{"formula": "C2SiZr4", "sg": "P21/m, No. 11", "xc": "HSE", "average DOS within approximately ±0.4 eV of the Fermi level [states/eV per atom]": 0.369}
{"formula": "CuIr2Zr", "sg": "P4/mmm, No. 123", "case": "neutral Cu vacancy (VCu), supercell size: 32 atoms", "xc": "GGA-PBEsol", "average DOS within approximately ±0.4 eV of the Fermi level [states/eV per atom]": 0.739}
{"formula": "HfMn3Pt12", "sg": "P4/mmm, No. 123", "xc": "GGA-PBEsol", "average DOS within approximately ±0.4 eV of the Fermi level [states/eV per atom]": 0.716, "near-E_F spin polarization [%]": 31.75, "maximum spin magnetic moment on a single atom [μ_B]": 3.838}
{"formula": "Sb3SrZn3", "sg": "R-3, No. 148", "case": "Ga atom occupying a Sb lattice site (GaSb), 1-in-12 replacement", "xc": "HSE", "average DOS within approximately ±0.4 eV of the Fermi level [states/eV per atom]": 0.224}
{"formula": "Rh2Cu2Zn3", "sg": "R-3m", "case": "Ru substituting for Rh, 25% Ru", "xc": "optPBE-vdW", "average DOS within approximately ±0.4 eV of the Fermi level [states/eV per atom]": 0.603}
{"formula": "Fe2GePY", "sg": "I4mm, No. 107", "case": "neutral Ge-on-P antisite (GeP), supercell size: 25 atoms", "xc": "r²SCAN", "remark": "doubtful: the average over energy may be far from the value at the Fermi level itself, and can even change the other way", "average DOS within approximately ±0.4 eV of the Fermi level [states/eV per atom]": 0.660}
{"formula": "BiCu4P10", "sg": "R3m, No. 160", "case": "Ge atom occupying a Bi lattice site (GeBi), 1-in-4 replacement", "xc": "GGA-PBEsol", "average DOS within approximately ±0.4 eV of the Fermi level [states/eV per atom]": 0.150}
{"formula": "AgRhTe4", "sg": "P2/m, No. 10", "xc": "LDA", "average DOS within approximately ±0.4 eV of the Fermi level [states/eV per atom]": 0.391}
{"formula": "Al3V2", "sg": "C2/m, No. 12", "case": "neutral vanadium-on-Al antisite (14-fold site), supercell size: 30 atoms", "xc": "LDA", "average DOS within approximately ±0.4 eV of the Fermi level [states/eV per atom]": 0.646}
{"formula": "CoNi2Ga6", "sg": "P-3m1", "case": "neutral Ni vacancy, 36-atom cell", "xc": "HSE", "average DOS within approximately ±0.4 eV of the Fermi level [states/eV per atom]": 0.370}
{"formula": "AgLa2PdSb4", "sg": "P-4m2, No. 115", "xc": "LAK", "average DOS within approximately ±0.4 eV of the Fermi level [states/eV per atom]": 0.506}
{"formula": "InGa3N3As", "sg": "Cm", "case": "P substituting for N (next to 3 Ga and 1 In), 1 in 12", "xc": "GGA-PBEsol", "average DOS within approximately ±0.4 eV of the Fermi level [states/eV per atom]": 0.080}
{"formula": "Cu6Pd6Y", "sg": "C2/m, No. 12", "case": "neutral B interstitial (B(i)), supercell size: 26 atoms", "xc": "r²SCAN", "average DOS within approximately ±0.4 eV of the Fermi level [states/eV per atom]": 0.327}
{"formula": "Sc4RuIr3", "sg": "I4/mmm", "case": "Hf substituting for Sc, 1 in 16", "xc": "r²SCAN", "average DOS within approximately ±0.4 eV of the Fermi level [states/eV per atom]": 0.245}
{"formula": "Ba2InSr", "sg": "P4/mmm, No. 123", "xc": "r2SCAN+SOC", "average DOS within approximately ±0.4 eV of the Fermi level [states/eV per atom]": 0.990}
{"formula": "Ca2PtSrY", "sg": "P4/mmm, No. 123", "xc": "GGA-PBEsol", "remark": "doubtful: it relaxed to a cell whose proportions differ from the given one's by over 8%", "average DOS within approximately ±0.4 eV of the Fermi level [states/eV per atom]": 0.797}
{"formula": "LaY4Se5", "sg": "R-3m", "xc": "HISS", "average DOS within approximately ±0.4 eV of the Fermi level [states/eV per atom]": 0.421}
{"formula": "CrFe2O5", "sg": "C2/c, No. 15", "xc": "r²SCAN", "average DOS within approximately ±0.4 eV of the Fermi level [states/eV per atom]": 0.407, "maximum spin magnetic moment on a single atom [μ_B]": 3.378}
{"formula": "Zr2Rh25", "sg": "R-3m", "case": "far pair", "xc": "LDA", "average DOS within approximately ±0.4 eV of the Fermi level [states/eV per atom]": 1.313}
{"formula": "6R-tantalum(IV) sulfide", "case": "Sb atom occupying a S lattice site (SbS) (site 1 of 4), 1-in-16 replacement", "xc": "PBEsol+D3(BJ)", "remark": "doubtful: the cells may differ in a second way, such as a distortion that only some of them made, so their differences needn't come from the stated change", "average DOS within approximately ±0.4 eV of the Fermi level [states/eV per atom]": 0.493}
{"formula": "L10 titanium monoaluminide", "xc": "HISS", "average DOS within approximately ±0.4 eV of the Fermi level [states/eV per atom]": 0.523}
{"formula": "Hf2InNb2", "sg": "I4/mmm, No. 139", "case": "Al atom occupying an In lattice site (AlIn), 1-in-5 replacement", "xc": "vdW-DF2", "average DOS within approximately ±0.4 eV of the Fermi level [states/eV per atom]": 0.912}
{"formula": "CHf3N2Nb", "sg": "I4mm, No. 107", "xc": "r2SCAN+SOC", "average DOS within approximately ±0.4 eV of the Fermi level [states/eV per atom]": 0.400}
{"formula": "AuCu2In4", "sg": "P-1, No. 2", "xc": "r2SCAN+D3(BJ)-ATM", "average DOS within approximately ±0.4 eV of the Fermi level [states/eV per atom]": 0.339}